DFT results

* Ta dopant at the fcc-Cu Σ17[001](410) STGB, one impurity atom per 0.79 nm²: r²SCAN (remark: this method missed its lab check) segregation energy from a substitutional site in bulk Cu (negative if bound) (most stable site) -1.09 eV